Computed values

Within optB86b-vdW, orthorhombic As4 Mo1 Te4 W1 (Pmma) is found to have a net magnetization of 0.0 μ_B/atom.